DFT results

RuRh2Al3 (space group P4/mmm) by HSE06 hybrid DFT -> density of states within about 0.4 eV of the Fermi level 0.188 states/eV per atom
Ti₃SiN₂ (space group P6₃/mmc), aluminum substitutional on silicon (Al_Si), 1 out of 8 by HISS -> density of states within about 0.4 eV of the Fermi level 0.250 states/eV per atom
Al₄TiHf (space group F4̄3m), gallium substitutional on aluminum (Ga_Al), 1 out of 32 by DFT (PBEsol) -> density of states within about 0.4 eV of the Fermi level 0.433 states/eV per atom
Al₂Zr₆P (space group P6̄2m), neutral zirconium self-interstitial (Zrᵢ), 27 atoms/cell by TM -> density of states within about 0.4 eV of the Fermi level 0.860 states/eV per atom
Zn₆W (space group Fm3̄m), neutral zinc on the tungsten site (Zn_W), 28 atoms/cell by DFT-LDA (remark: doubtful) -> density of states within about 0.4 eV of the Fermi level 0.373 states/eV per atom
Zr4AlAs (space group P4/mcc), neutral N interstitial, 24-atom cell by revTPSS -> density of states within about 0.4 eV of the Fermi level 0.683 states/eV per atom
Y₃Si₂ (space group P4/mbm), aluminum substitutional on silicon (Al_Si), Al doping level: 25% by WC -> density of states within about 0.4 eV of the Fermi level 0.878 states/eV per atom
InFe₄Ta (space group F4̄3m), neutral tantalum on the iron site (Ta_Fe), 24 atoms/cell by r2SCAN meta-GGA -> density of states within about 0.4 eV of the Fermi level 0.610 states/eV per atom, spin polarisation near the Fermi level -10.19 %, net spin moment of the cell 29.17 μB, largest spin moment on one atom 2.474 μB
Sn₂GaNb₅ (space group C2/c), neutral tin on the gallium site (Sn_Ga), 32 atoms/cell by DFT (PBEsol) -> density of states within about 0.4 eV of the Fermi level 0.621 states/eV per atom
Fe2P-type Pt2Ge (space group P-62m), Pd substituting for Pt (10-fold site), 16.7% Pd by DFT (PBEsol) (remark: doubtful) -> density of states within about 0.4 eV of the Fermi level 0.266 states/eV per atom
RuSc₆P₂ (space group P31m), titanium substitutional on scandium (Ti_Sc) (11-fold site), 1 out of 18 by HSE12s -> density of states within about 0.4 eV of the Fermi level 0.588 states/eV per atom
Zn₅Pt₆Zr (space group C2/m), neutral zirconium on the platinum site (Zr_Pt) (next to 4 Pt, 7 Zn and 1 Zr), 36 atoms/cell by AM05 -> density of states within about 0.4 eV of the Fermi level 0.319 states/eV per atom
Ir₅ZrP (space group P4/mmm), neutral vacant phosphorus site (Va_P), 28 atoms/cell by DFT (PBEsol) -> density of states within about 0.4 eV of the Fermi level 0.815 states/eV per atom
NbTi₄ZrN₆ (space group P2/m), neutral vacant nitrogen site (Va_N) (site 2 of 4), 24 atoms/cell by DFT (PBEsol) -> density of states within about 0.4 eV of the Fermi level 0.444 states/eV per atom
YZrAs (space group P4/nmm), Bi substituting for As, 1 in 8 by DFT (PBEsol) -> density of states within about 0.4 eV of the Fermi level 0.803 states/eV per atom
PtTe (space group R3̄m), iridium substitutional on platinum (Ir_Pt), 1 out of 14 by r2SCAN meta-GGA -> density of states within about 0.4 eV of the Fermi level 0.447 states/eV per atom